Q: What does GW (G0W0@PBE) give for rock-salt YN [Fm$\bar{3}$m, cubic]?
A: The calculated band gap is 0.64 eV.
In experiments on YN (Fm-3m), the band gap is 1.5 eV.